First-principles data

We ran DFT (PBE) on a (001)-oriented surface of tetragonal scheelite BiVO4 (No. 88) (11.8-Å-thick slab) and found that its IP is 7.3 eV.

When a neutral vacant oxygen site (site 3 of 8) in MgZnO2 (No. 8) (32-atom cell, μi = μi(pure element)) is calculated with DFT (r2SCAN), the E_f is 5.2 eV.

When a (11-20)-oriented surface of WRu (No. 166) (5.5-Å-thick slab) is calculated with DFT (PBE), the work function is 4.4 eV.

When GeHf5N8 (No. 6) is calculated with DFT (PBEsol), the formation energy is -1.4 eV per atom.

We ran DFT (PBEsol) on antimony replacing lead in hunchunite (Au2Pb) (1 of 8 replaced) (remark: doubtful) and found that its ΔE_sub is 0.1 eV.

When a (11-20)-oriented surface of PdAu (No. 166) (9.9-Å-thick slab) is calculated with DFT (r2SCAN) (remark: doubtful: it includes the strain energy of another functional's geometry), the surface energy is 1.4 J m⁻².

We ran revPBE on MgCd2PAs (P3m1) (remark: doubtful: it includes the strain energy of another functional's geometry) and found that its formation energy is -0.2 eV per atom.

When Ag3Au3In2 (No. 25) is calculated with DFT (PBEsol), the volume per atom is 18 Å³ per atom.

We ran DFT (r2SCAN) on a (010)-oriented surface of GeSc2SeTe3 (No. 44) (5.8-Å-thick slab) and found that its surface energy is 0.2 J m⁻².

When a (11-20)-oriented surface of Sc2OSeTe (No. 160) (5.5-Å-thick slab) is calculated with DFT (PBEsol), the calculated VBM–CBM gap is 1.3 eV.

We ran DFT (PBE) on the (001) surface of RuNi2Si6 (Immm) (17.5 Å film) and found that its surface energy is 1.6 J m⁻².

We ran DFT (PBE) on the (11-20) surface of CoAg (R-3m) (5.4 Å film) and found that its work function is 4.2 eV.